DFT results

[LDA on r²SCAN+rVV10 geometries] a free-standing (001) film of 6 cation layers cut from antipolar orthorhombic (Pbca) ZrO2, indexed on a 10.1 × 5.3 × 5.1 Å cell, bare, doped with 1 Ge for Zr per 53 Å² cell, dopants in the second cation layer (remark: the same calculation in r2SCAN+rVV10 missed its lab check): energy change on moving Ge from the film's middle to the site, negative if favorable = -0.446 eV per Ge